The reaction O-H* + O-Ta(NMe2)4* → (O)2Ta(NMe2)3* + HNMe2 (later ligand exchange; following O-H* + Ta(NMe2)5 → O-Ta(NMe2)4* + HNMe2; the grafted Ta is bonded to two O and one OH of the surface) on hydroxylated monoclinic HfO2(001), with 7.6 bridging OH per nm² (1.06 nm² cell) was studied in rev-vdW-DF2//r2SCAN+rVV10 (remark: r2SCAN+rVV10 missed its lab check on barriers; a higher saddle may lie on the way; other bonds change too; the path ends above the lowest product, and the step's own rise may be far lower), where its maximum rise in energy from any state to a later one on the full reaction and desorption profile equals 0.62 eV.
O out-diffusion at the stepped Ru(10-15) surface (the most weakly bound atom of an adsorbed layer of 14.8 O atoms/nm² (15 per cell), with the others left on the surface, from its most stable site 2.15 to 4.3 Å deep to that up to 2.15 Å deep) was studied in BEEF-vdW on rescaled rev-vdW-DF2 geometries (remark: not checked against measurements), where its overall classical barrier height (ZPE excluded) equals 1.34 eV.